formula	symmetry	system	method	net magnetization [μB per atom]
TiNbMo2O6	R3	at 5 GPa	r2SCAN	0.30
Fe4PdAl5	P4/mmm	-	WC	0.20